Formula & Symmetry & System & Method & Energy of substitution [eV] \\
\hline
La$_{3}$Ga$_{4}$Cl & I4/mcm & Cl-site F (FCl), 1-in-4 replacement & hybrid DFT (HSE06) & -1.46 \\
Cd2Zn3SSe4 & R3m & Mg substituting for Cd (next to 3 S and 1 Se), 1 in 8 & PET-OMAD-S+D3(BJ) (machine-learned potential) & -1.59 \\